Within VASP (PBEsol, Makov-Payne), HfO₂ with a vacant four-coordinated site next to tantalum and lanthanum under Δμ(O) = −1.8 eV conditions is found to have a trap depth of the first electron of 1.39 eV, an E_opt of the first trapped electron of 2.70 eV and a U parameter of the defect centre of 0.0873 eV.